DFT results

crystal & space group & system & functional & mean atomic volume [Å3/atom] \\
\hline
HfZrS4 & P2/m & -1.6% biaxial strain in the (001) plane & PET-MAD-S 1.6+D3(BJ) (machine-learned potential) & 21.9 \\
Ba2Rh4Ge2AsP & Amm2 & - & PBEsol & 20.5 \\